## Zn2MgO3 (Imm2)
r2SCAN+rVV10 results
shear modulus μ: 43 GPa
Young's modulus of elasticity: 116 GPa

## Rh15La5B4 (P4/mmm)
DFT (r2SCAN) results
shear modulus μ: 60 GPa
Young's modulus of elasticity: 161 GPa